Computed values

At the r2SCAN with HSE06 band edges level, a Zn self-interstitial in monoclinic Zn4O9As2 (P2_1/c, #14) (defect formation energy minimized over growth conditions) (remark: further charges may be stable) shows a defect formation energy at the valence band maximum (q = +2) of -3.69 eV.